Calculated properties

[GGA-PBE] ordered Ge0.5Si2.5N4 (Pm), neutral V_Si defect (site 4 of 5), supercell size: 28 atoms: mean radial shift ⟨Δr⟩ of the defect's first neighbours (negative if inward) = 0.099 Å, maximum host-atom displacement = 0.170 Å
[r²SCAN] GaAl3P4 (P1), neutral Ga-on-P antisite (site 2 of 4), 32-atom cell: mean radial shift ⟨Δr⟩ of the defect's first neighbours (negative if inward) = 0.115 Å, maximum host-atom displacement = 0.142 Å